Calculated properties

* amorphous InGaZnO4 (a-InGaZnO4), Zn atom (bonded to 4 O; 2.76 Å from the defect) at interstitial H (charge +1; as a hydroxyl; nearest metals Ga at 2.5 Å, In at 2.6 Å, In at 2.8 Å, Zn at 2.8 Å and Ga at 2.8 Å): HSE06 on r2SCAN geometries (remark: such values missed their lab check; a learned potential made the glass) ⁶⁷Zn quadrupolar coupling constant C_Q -29.4 MHz